Calculated properties

Tb on CdSe(10-10) by r2SCAN meta-GGA -> specific interfacial energy -3.11 J m⁻²
CuAlS2(110) [I-42d] covered by ScAlO3(001) [Pnma] by r2SCAN+rVV10 -> work of separation 1.66 J m⁻², shortest film–substrate distance 1.76 Å, interface dipole barrier -0.87 eV